Simulation summary

We ran RPBE//rev-vdW-DF2 on I loss from SiH2I2* to give SiH2I* and I* on the Si-terminated (112) facet of tetragonal-phase MoSi2 already carrying 14.5 F adatoms per nm² (lateral cell area: 1.24 nm²) (remark: the surface itself rearranges; the layer rearranges into a higher form than its reference, and a lower one may exist; the layer has a lower arrangement that the search missed; may include a further rebuilding of the surface; only an estimate, as no saddle converged) and found that its reverse activation barrier from the separately adsorbed products is 4.15 eV.
When the reaction Ru(PF3)2* → Ru(PF3)* + PF3* on Ru/Si-terminated CsCl-type RuSi(110) precovered with 14.4 Si per nm² (lateral cell area: 0.97 nm²) is calculated with RPBE//rev-vdW-DF2 (remark: an adsorbed state may be short-lived; the barrier may be too high, as the path starts above the reactants' lowest state; the surface itself rearranges), the reverse activation barrier from the separately adsorbed products is 1.31 eV.
When SiH3CH3* splitting into CH3* and SiH3* on the (111) facet of C54-TiSi2, Si-terminated, with 17.6 Ti per nm² preadsorbed (lateral cell area: 1.36 nm²) is calculated with RPBE//rev-vdW-DF2 (remark: the program warned about an electronic state; an adsorbed state may be short-lived; the barrier may be far too high, as the path may not begin at the reactant's lowest pose; the path may rise further; only an estimate, as no saddle converged; further bonds break past the saddle), the reverse activation barrier from the separately adsorbed products is 1.89 eV.
When dissociation of adsorbed Si2H6 into SiH3SiH2* and H* on Ni-terminated δ-Ni2Si(100) (lattice parameters b < a < c) bearing 5.7 Cl atoms per nm² (lateral cell area: 1.05 nm²) is calculated with r2SCAN+rVV10//rev-vdW-DF2 (remark: the same calculation in rev-vdW-DF2 missed its lab check on clean surfaces' barriers; the layer rearranges into a higher form than its reference, and a lower one may exist; an adsorbate has partly split; the barrier may be too high, as the path starts above the reactants' lowest state; the saddle has no imaginary mode on a rigid slab), the reverse activation barrier from the separately adsorbed products is 1.08 eV.
We ran r2SCAN+rVV10//rev-vdW-DF2 on the reaction HCOOH* → HCOO* + H* on Ru(10-15) precovered with 0.6 cymene per nm² (1.69 nm² cell, cymene: p-cymene) (remark: the same calculation in rev-vdW-DF2 missed its lab check on clean surfaces' barriers; the search may have missed a lower arrangement of the layer) and found that its reverse activation barrier from the separately adsorbed products is 1.84 eV.
When the reaction CH3CH2OH* → CH3CHOH* + H* on Mo(110) precovered with 2.3 (Cp) per nm² (1.75 nm² cell) is calculated with RPBE//rev-vdW-DF2, the reverse activation barrier from the separately adsorbed products is 1.13 eV.
We ran RPBE//rev-vdW-DF2 on the reaction Co(CH3CH(CH2)NC(CH3)NCH(CH3)CH3)* → Co* + CH3CH(CH2)NC(CH3)NCH(CH3)CH3* on Co/Si-terminated CoSi(100) precovered with 15.4 Si per nm² (lateral cell area: 1.56 nm²) (remark: the surface itself rearranges; the layer rearranges into a lower form than its reference; an adsorbed state may be short-lived; the layer is metastable) and found that its reverse activation barrier from the separately adsorbed products is 1.81 eV.
When the fragmentation of surface-bound SiH3N(CH3)2 into surface-bound N(CH3)2 and SiH3 on silicon-terminated NbSi2(10-12) with 13.7 predeposited silicon atoms per square nanometer (lateral cell area: 1.53 nm²) is calculated with rev-vdW-DF2 (remark: this method missed its lab check on clean surfaces' barriers; the surface itself rearranges; the layer rearranges into a higher form than its reference, and a lower one may exist; the layer has a lower arrangement that the search missed), the reverse activation barrier from the separately adsorbed products is 1.05 eV.
We ran r2SCAN+rVV10//rev-vdW-DF2 on the step MoCl* → Mo* + Cl* on the Si-terminated Mo3Si(110) surface with a Si precoverage of 5.9 nm⁻² (lateral cell area: 1.35 nm²) (remark: the same calculation in rev-vdW-DF2 missed its lab check on clean surfaces' barriers; the surface itself rearranges; the products may have a lower form, or attract; the top lies below the separated reactants or products) and found that its reverse activation barrier from the separately adsorbed products is -0.22 eV.
We ran optB88-vdW//rev-vdW-DF2 on the reaction Si3H8* + Cl* → SiH3SiH2SiH2* + HCl* on Si-terminated PtSi(011) (axes b < a < c) precovered with 6.3 Cl per nm² (lateral cell area: 1.58 nm²) (remark: the same calculation in rev-vdW-DF2 missed its lab check on clean surfaces' barriers) and found that its reverse activation barrier from the separately adsorbed products is 1.28 eV and its energy of the transition state less that on the clean surface, both relative to the gas is 1.71 eV.
When H loss from SiH3CH3* to give SiH2CH3* and H* on the Si-terminated (112) facet of tetragonal-phase WSi2 already carrying 8.0 Cl adatoms per nm² (lateral cell area: 1.24 nm²) is calculated with optB88-vdW//rev-vdW-DF2 (remark: the same calculation in rev-vdW-DF2 missed its lab check on clean surfaces' barriers; the surface itself rearranges; the layer rearranges into a higher form than its reference, and a lower one may exist; the layer rearranges into a lower form than its reference; the layer has a lower arrangement that the search missed; counts from the reactant's rearranged layer; the top may be too high, as its layer is in a higher form than the reactant's; may include a further rebuilding of the surface), the reverse activation barrier from the separately adsorbed products is 1.67 eV.
We ran optB88-vdW//rev-vdW-DF2 on the step TaBr* → Ta* + Br* on the Al-terminated Al3Ta(110) surface with an Al precoverage of 6.5 nm⁻² (lateral cell area: 1.4 nm²) (remark: the same calculation in rev-vdW-DF2 missed its lab check on clean surfaces' barriers; an adsorbed state may be short-lived; the barrier may be too high, as the path starts above the reactants' lowest state; the surface itself rearranges) and found that its reverse activation barrier from the separately adsorbed products is 0.22 eV.
When the dissociation of adsorbed HCl into adsorbed Cl and H on the Si-terminated CoSi2(111) surface precovered with 5.4 N per nm² (lateral cell area: 1.12 nm²) is calculated with rev-vdW-DF2 (remark: this method missed its lab check on clean surfaces' barriers; the surface itself rearranges; the layer rearranges into a lower form than its reference; counts from the reactant's rearranged layer; may include a further rebuilding of the surface; the layer is metastable), the reverse activation barrier from the separately adsorbed products is 1.22 eV.
When the dissociation of adsorbed CH3CH2OH into adsorbed CH3CH2O and H on CH2CHCH2-precovered Ir(111) (2.9 CH2CHCH2 per nm²) (lateral cell area: 1.03 nm²) is calculated with rev-vdW-DF2 (remark: this method missed its lab check on clean surfaces' barriers; the layer rearranges into a higher form than its reference, and a lower one may exist), the reverse activation barrier from the separately adsorbed products is 0.68 eV.
When HCl* → Cl* + H* on RhAl(110) (Al/Rh-terminated) with 6.9 Cl/nm² preadsorbed (lateral cell area: 1.01 nm²) is calculated with r2SCAN+rVV10//rev-vdW-DF2 (remark: the same calculation in rev-vdW-DF2 missed its lab check on clean surfaces' barriers), the reverse activation barrier from the separately adsorbed products is 1.16 eV.